Simulation summary

evGW0@PBEsol gives HLaSe in P6̄m2, hexagonal a theoretical band-gap energy of 3.3 eV.

r2SCAN gives C₂H₆Zn in P2₁/c, monoclinic a theoretical band-gap energy of 4.7 eV.

TPSS predicts that 2H delafossite AgAlO₂ ((112̄0) in-plane biaxial strain of -1.2%) has a theoretical band-gap energy of 1.6 eV. When unstrained AgAlO2 (orthorhombic β, Pna21) is measured, the band gap is 2.95 eV.

HSE06 predicts that the titanium nitride Ti₃N₄ in Pnma, orthorhombic (in the Zr₃N₄ lattice) (remark: doubtful: a control may not isolate what it is meant to, or may not be quite as described) has a theoretical band-gap energy of 2.0 eV. When unstrained Ti3N4 (phase not stated) is measured, the optical gap is 0.93 eV.

HSE06 gives the Y-Rh-Pt compound Y₄Rh₃Pt in P4/mmm, tetragonal a theoretical band-gap energy of 0.0 eV.

HSE06+D3 gives ordered SiS₁.₅Se₀.₅ in P1̄, triclinic (0% unlike-species pairs, P1̄ ordering) a theoretical band-gap energy of 3.7 eV.

HSE06 gives ordered Sr₀.₅Ca₀.₅Se₂ in Cmmm, orthorhombic a theoretical band-gap energy of 0.0 eV.

RS-DDH predicts that C₉H₅N in P1̄, triclinic (pressure: 0.5 GPa) has a theoretical band-gap energy of 5.1 eV.

HSE06 predicts that As₃Ga₇P₂Sb₂ in Cm, monoclinic has a theoretical band-gap energy of 0.9 eV.

HSE06 predicts that Mg₃S₂Te in P3̄m1, trigonal has a theoretical band-gap energy of 0.8 eV.

SG4 predicts that CuP₂Si in I4̄2d, tetragonal (-1.2% [100] uniaxial strain) has a theoretical band-gap energy of 0.0 eV.

rev-vdW-DF2 predicts that the molybdenum tantalum sulfide MoTaS₄ in P6̄m2, hexagonal (-1.5% [0001] uniaxial strain) has a theoretical band-gap energy of 0.0 eV.

HSE06 predicts that ordered In₀.₅Ga₀.₃₇₅Al₀.₁₂₅P in P4̄m2, tetragonal has a theoretical band-gap energy of 2.0 eV.

DD-RSH-CAM predicts that LiNbO3-type MgTiO3 in R3c (+1.5% uniaxial strain along [1-100]) has a theoretical band-gap energy of 6.6 eV. When unstrained MgTiO3 (R-3) is measured, the band gap is 3.7 eV (298 K).

HSE06 gives W in Fd3̄m, cubic ((001) in-plane biaxial strain of +1.5%) a theoretical band-gap energy of 0.0 eV. Experiment gives unstrained W (Im-3m) a band gap of 0 eV (a metal, no gap).

PBEsol+DMFT predicts that the Nb-Os compound NbOs₃ in Pm3̄m, cubic has a theoretical band-gap energy of 0.0 eV.